Formula; Symmetry; System; Method; Remark; Result
monoclinic CuZr; Cm, No. 8; -; DFT-PBE; doubtful: it includes the strain energy of another functional's geometry; ΔH_f -0.14 eV per atom
orthorhombic HfScB2; Pmc2_1, No. 26; -; PET-MAD-S 1.6 (machine-learned potential); -; minimum optical phonon frequency ω_min at the Γ point (imaginary modes negative) 112.4 cm-1
orthorhombic KScHf2O6; Amm2, No. 38; -; DFT-PBE; -; "density 6.370 g cm⁻³; nearest-neighbor distance averaged over all atoms 2.095 angstrom; unit-cell parameter a 8.200 angstrom; lattice parameter b 5.704 angstrom; lattice constant c 5.986 angstrom; average distance from the Hf site to its 4 nearest neighbors 2.040 angstrom"
orthorhombic ScSbO4; Cmmm, No. 65; +5.4% shear, axes [001] and [010]; DFT-PBE; -; static dielectric constant ε_0 15.5